Calculations on wolframite-type MgWO4 (P2/c) (+2.25% shear strain between [100] and [010]) with r²SCAN yield an E(ε) − E(0) of 0.760 meV atom⁻¹ and a shear component of the stress tensor of 1.002 GPa.
Calculations on Mo2W2Se3S5 (Cm) with rVV10 yield a V/N of 19.6 A^3/atom.
With PBEsol, we obtain for cubic Ba2Rh (Fm-3m) an electronic DOS in a window of about ±0.2 eV centered on the Fermi energy of 0.796 states/eV per atom and a mean Fermi speed of 4.032 10⁵ m/s.
With HSE06, we obtain for cubic CdY3C (Pm-3m) a computed energy gap of 0.00 eV.
With r²SCAN, we obtain for monoclinic MgBeH2F2 (C2) a direction-averaged optical dielectric constant of 1.889 and a long-wavelength refractive index n∞ averaged over polarisation directions of 1.375.
With rVV10, we obtain for tetragonal Hf2ZrRh (P4/mmm) (remark: without LO-TO splitting) a highest Γ-point phonon frequency of 184 1/cm.
Calculations on tetragonal Pb3MgSe4 (P4/mmm) with r²SCAN yield a hole effective mass (harmonic mean over directions) of 0.126 m₀.
With PBEsol, we obtain for orthorhombic InAl4P3As2 (Imm2) (biaxially strained by -3.6% in the (001) plane, cell otherwise fixed) a lowest optical-branch frequency at the BZ center (negative for an imaginary mode) of 56.24 1/cm.